First-principles data

C$_{15}$H$_{16}$F$_{3}$NO$_{4}$ (space group No. 2) by r2SCAN+rVV10 → shortest H–N distance 1.02 Å, shortest C–H distance 1.08 Å, shortest C–O distance 1.22 Å, shortest C–F distance 1.34 Å, first-neighbor distance r(C–C) 1.38 Å